| Formula | System | Method | Remark | Result |
|---|---|---|---|---|
| low-density a-InGaZnO4 model with ρ = 5.24 g·cm⁻³ | Zn atom (bonded to 4 O at 1.89 to 2.02 Å), pristine, quenched model 4 | r²SCAN with semicore states | such values missed their lab check; a learned potential made the glass; the sign means little, as η is near 1 | quadrupole coupling C_Q of ⁶⁷Zn 20.0 MHz |
| a-SiO2 (4.1 OH/nm²) | band of the O-H stretch of OH bonded to Si (2 modes per cell), 1.5 nm² surface cell | rev-vdW-DF2 | one small patch, and a learned potential made the glass | mean length of the stretching bonds 0.970 Å |
| AlH3I* → AlH2I* + H* on Cu(111) | - | optB88-vdW//rev-vdW-DF2 | the same calculation in rev-vdW-DF2 missed its lab check; a bond is so stretched that an adsorbate may be little more than its pieces; the path may not begin at the reactant's pose; the saddle is mainly another motion than the bond's breaking | activation barrier from the adsorbed reactant 0.02 eV |
| amorphous mixed oxide of indium, gallium and zinc in the atomic proportions 5:1:3 | O atom (neighbours Ga at 1.83 Å (which has 5 O), In at 2.10 Å (5 O), In at 2.16 Å (4 O); 3.34 Å from the defect) at an O vacancy (charge 0; the missing O was bonded to 3 In and 1 Zn; nearest metals In at 1.7 Å, In at 1.8 Å, In at 2.7 Å, Zn at 2.7 Å and In at 3.6 Å) | DFT (r2SCAN) | such values missed their lab check; a learned potential made the glass; the sign means little, as η is near 1 | quadrupole coupling C_Q of ¹⁷O 4.33 MHz; field-gradient asymmetry η 0.85 |
| H substituting for O in a Pt(111)/monoclinic HfO2(010)/Pt(111) stack | interface #1, 1.7 Å from the electrode's outermost atomic layer, first shell of 2 Hf and 1 Pt, 9.4×10¹³/cm² | DFT (r2SCAN) | one site in one model | number of Bader electrons that the electrode gains from the defect 0.70; length of the H atom's shortest bond, to Pt 1.58 Å; Bader charge of the H atom -0.19 e |
| aqueous [Pb(NH3)(H2O)5]²⁺ | distorted pentagonal pyramidal, singlet | B3LYP-D4/C-PCM with no outer waters | - | bond length from Pb to ammonia 2.459 Å; shortest bond length from Pb to water 2.622 Å; longest bond length from Pb to water 2.753 Å |
| the gas-phase dissociative electron attachment e⁻ + Fe(CO)3(N2) → Fe(CO)2(N2)⁻ + CO | - | r²SCAN-D4//ωB97X-D3(BJ) | not checked against measurements; the double hybrid and the other functionals disagree | thermochemical threshold energy at 0 K -0.08 eV |
| substitutional point defect O_N in an unsupported h-BN monolayer | - | hybrid DFT (HSE06) | such values missed their lab check | transition level above valence band (+1/0) 4.01 eV; transition level relative to the vacuum level (+1/0) -2.56 eV |
| surface reaction Mo((CH3)3CN)(ads) → Mo(ads) + (CH3)3CN(ads) on Mo5Si3(110) (Si termination) | - | rev-vdW-DF2 | the saddle has no imaginary mode on a rigid slab | Mo-N distance in the transition state (breaking bond) 3.45 Å; net Bader charge on the adsorbate in the transition state -0.77 e; zero-point correction to the forward barrier -0.02 eV |
| the gas-phase dissociative electron attachment e⁻ + Se(NMe2)2 → Se(NMe2)⁻ + NMe2 | - | B2GP-PLYP-D3(BJ)//ωB97X-D3(BJ) | not checked against measurements | thermochemical threshold energy at 0 K 0.42 eV |
| the aqueous cleavage of the Hf-O bond of Hf(OH)3-OHf(OH)3 (a cluster model of HfO2) by oxalic acid | 3 further explicit waters, etchant at 1 mol/L, a path on which the metal first binds the new group | PBE0-D3(BJ)/SMD//B3LYP-D4 | this method missed its lab check; rough, as its top isn't a saddle; the metal has fewer neighbors than in many solids, so may react far more easily than its film; the metal may hold too few waters; ωB97M-V's barriers on metals are below measured ones; forms with a further bridge, which can be much lower, were left out | Gibbs energy barrier at 25 °C (largest rise from the reactants or any minimum reached first) 54.1 kJ/mol; log10 of the Eyring rate per bond in s⁻¹ (25 °C, 1 mol/L of etchant) 3.3 |
| gaseous ZnCl(dmp) | name: chloro(3-dimethylaminopropyl)zinc | PBE0-D3(BJ)//ωB97X-D3(BJ) | not checked against measurements; the ion is at best metastable; a dipole-bound anion wouldn't show in this basis | adiabatic electron affinity -0.19 eV |
| gas-phase abstraction WH2Cp2 + NH2 → WHCp2 + NH3 | - | transition-state theory with Eckart tunneling on r²SCAN-D4//ωB97X-D3(BJ) | not checked against measurements; overstated, as the saddle lies below the reactants; strong spin-orbit coupling is left out | log10 of the rate constant in cm³ molecule⁻¹ s⁻¹ (100 °C, high-pressure limit) -10.6; log10 of the rate constant in cm³ molecule⁻¹ s⁻¹ (200 °C, high-pressure limit) -11.0; log10 of the rate constant in cm³ molecule⁻¹ s⁻¹ (300 °C, high-pressure limit) -11.1; log10 of the rate constant in cm³ molecule⁻¹ s⁻¹ (400 °C, high-pressure limit) -11.2 |
| surface-hydroxylated m-HfO2(-111) (2.3 OH_t and 2.3 OH_br per nm²) | surface Hf atom (bonded to 6 O, and to O of the adsorbate; 1.8 Å below the adsorbate-free surface's top heavy atom; one of 2 alike) beside reacted CO2 (turned into CHO3 (with OH from the slab, on Hf)), adsorption density 0.76 nm⁻² | r²SCAN on r²SCAN+rVV10 geometries | other products may be lower | Bader charge of Hf (ground state) 2.68 e; Bader charge of Hf (with the core hole, counting its charge) 2.82 e |
| gas-phase electron-impact dissociative ionization SiHCl2I + e⁻ → H⁺ + SiCl2I + 2e⁻ | - | ωB97M-V//ωB97X-D3(BJ) | not checked against measurements | thermochemical threshold energy at 0 K 17.24 eV |
| gas-phase dissociative ionization e⁻ + MeCH=NH → CH3CNH + H⁺ + 2 e⁻ | parent molecule: ethanimine | B2GP-PLYP-D3(BJ)//ωB97X-D3(BJ) | this method's mean absolute error is over its lab check's limit | thermochemical threshold energy at 0 K 17.53 eV |